First-principles data

Q: What does perturbation theory (r²SCAN) give for BaHgCdSb2 (Pnma, No. 62) (temperature: 600, bands: hse06, carriers: electrons, doping: 19)?
A: The ε_∞ (AMSET input) is 19.1.

Q: What does perturbation theory (r²SCAN) give for Ag2Sn2Ge3P6 (I-42m) (temperature: 300, bands: hse06, carriers: holes, doping: 19)?
A: The ε_∞ (AMSET input) is 15.0.

Q: What does perturbation theory (r²SCAN) give for NaBaCdBi (F-43m, No. 216) (temperature: 300, bands: hse06, carriers: holes, doping: 19)?
A: The ε_∞ (AMSET input) is 27.4.

Q: What does perturbation theory (r²SCAN) give for orthorhombic silicon diarsenide?
A: The ε_∞ (AMSET input) is 10.3.

Task: estimate the perturbation theory (r²SCAN) result for In6MoO12 (R-3, No. 148) (temperature: 900, bands: hse06, carriers: electrons, doping: 19).
Answer: ε_∞ (AMSET input) 5.2

Q: What does perturbation theory (r²SCAN) give for Tl2SiTe3 (Pnma) (temperature: 600, bands: hse06, carriers: electrons, doping: 19)?
A: The ε_∞ (AMSET input) is 12.6.

Task: estimate the perturbation theory (r²SCAN) result for ordered Mg0.8Cd0.2Sb2 (I4_1, No. 80) (temperature: 600, bands: hse06, carriers: holes, doping: 19).
Answer: ε_∞ (AMSET input) 14.3

Q: What does perturbation theory (r²SCAN+U) give for La3CuO6 (P2/m)?
A: The ε_∞ (AMSET input) is 5.4.

Q: What does perturbation theory (r²SCAN) give for SrZn2Sb2 (Pnma, No. 62) (temperature: 300, bands: hse06, carriers: electrons, doping: 19)?
A: The ε_∞ (AMSET input) is 15.4.

Q: What does perturbation theory (r²SCAN) give for Zn2Te3O8 (C2/c) (temperature: 900, bands: hse06, carriers: electrons, doping: 19)?
A: The ε_∞ (AMSET input) is 4.1.

Task: estimate the perturbation theory (r²SCAN) result for Ba4Zn4Sn18Ge (I-43m, No. 217) (temperature: 600, bands: hse06, carriers: holes, doping: 19).
Answer: ε_∞ (AMSET input) 26.5

Q: What does perturbation theory (r²SCAN) give for Ba2Pb3O8 (C2/m, No. 12) (temperature: 900, bands: hse06, carriers: electrons, doping: 19)?
A: The ε_∞ (AMSET input) is 4.2.

Q: What does perturbation theory (r²SCAN) give for MgCd2ZnSb4 (Pc) (temperature: 600, bands: hse06, carriers: holes, doping: 19)?
A: The ε_∞ (AMSET input) is 18.6.

Q: What does perturbation theory (r²SCAN) give for B2O3 (Cmcm)?
A: The ε_∞ (AMSET input) is 2.6.

Task: estimate the perturbation theory (r²SCAN) result for K4CdGa12Sb6P4 (I-43m) (temperature: 900, bands: hse06, carriers: electrons, doping: 19).
Answer: ε_∞ (AMSET input) 14.0

Q: What does perturbation theory (r²SCAN) give for CuAuAs2Te2 (P2_1/c, No. 14)?
A: The ε_∞ (AMSET input) is 28.9.